Computed values

| Crystal | Symmetry | Theory | Remark | Formation energy per atom [eV per atom] |
|---|---|---|---|---|
| NbTa2Mo | #216 | LDA | - | -0.06 |
| WRh3 | #194 | optB88-vdW | doubtful: it includes the strain energy of another functional's geometry | -0.27 |
| Ti3Ge | #139 | r2SCAN | - | -0.43 |
| AgCd2InS4 | #121 | r2SCAN+rVV10 | - | -0.72 |
| Al3GaN4 | P-4m2 | rev-vdW-DF2 | doubtful: it includes the strain energy of another functional's geometry | -1.31 |
| CdHgZn5S7 | #160 | MACE-MPA-0+D3(BJ) (machine-learned potential) | - | -0.72 |
| Ag2InGaO4 | #58 | r2SCAN | - | -1.31 |
| ZnTlAlSe3Te | P1 | LDA | - | -0.48 |
| WPd2 | I4/mmm | optB88-vdW | doubtful: it includes the strain energy of another functional's geometry | 0.08 |
| Mg4TaNbN6 | #8 | PBEsol | - | -1.09 |
| CuInSnTe4 | #82 | r2SCAN | - | -0.29 |
| TaNbWMo | #216 | LDA | - | -0.12 |
| CsRbV2As4 | #216 | TM | - | -0.16 |
| YPt2In | Fm-3m | WC | doubtful: it includes the strain energy of another functional's geometry | -0.91 |
| Pb4S2SeTe | #8 | PBEsol | - | -0.49 |
| SrPdP | #109 | SG4 | - | -0.98 |
| Ta3B4 | #71 | PBEsol | - | -0.83 |
| NbRuCuAl | F-43m | HSE06 | - | -0.40 |
| MoAl2 | #63 | LDA | doubtful: it includes the strain energy of another functional's geometry | -0.28 |
| Al2SnTe | #122 | r2SCAN+D3(BJ) | - | -0.13 |
| TaWGeSi3 | #99 | PET-MAD-S 1.6 (machine-learned potential) | - | -0.24 |
| Zr4SnC2Sb | #187 | r2SCAN | - | -0.92 |
| SrCaAu2 | #225 | r2SCAN+SOC | - | -0.77 |
| RuRhGa2 | #123 | r2SCAN+rVV10 | - | -0.60 |